Calculations on Al₃Sc with 3% Ta substituted for Sc with our DFT code (PBE) yield a γ_APB (cross-slip plane) of 338 mJ/m² and a relative lattice constant change Δa/a due to the solute of -0.420 %.
Calculations on Ni₃Ge with 3.2% Cu substituted for Ge with VASP (PBEsol), unrelaxed yield a γ_APB (cross-slip plane) of 442 mJ/m² and a relative lattice constant change Δa/a due to the solute of -0.159 %.